r²SCAN+rVV10 gives AuI in P4$_2$/ncm, No. 138 a calculated minimum vertical gap of the isolated monolayer minus its band gap of 0.44 eV, a monolayer ionization potential of 5.01 eV, a vacuum level offset ΔE$_{vac}$ between the two sides of an isolated layer of 0.00 eV, a calculated bandgap difference ΔE$_g$ (isolated layer minus bulk crystal) of 0.42 eV and an isolated-layer net areal moment density m/A of 0 μB per nm².